Computed values

According to DFT (PBEsol), a film with its surfaces parallel to the (001) planes of zirconium dioxide (thickness t ≈ 8 Å) has an E_vac − E_CBM of 3.31 eV.

According to HSE06 hybrid DFT, Ag substituting for Cu in CuTa2O6 in Imm2 (1 in 4) has a calculated ε(lowest unoccupied) − ε(highest occupied) of 0.158 eV and a largest atomic spin magnetic moment of 0.712 Bohr magnetons.

According to DFT (PBEsol), Ag substituting for Au (12-fold site) in Sr2Pd5Au5 in Pmmm (1 in 10) has a substitution energy of 0.31 eV.

According to DFT-LDA, the (100) surface of BaCaSb in P4/nmm (12.3 Å film) has a N(E) within ~0.2 eV of EF of 1.292 states/eV per atom.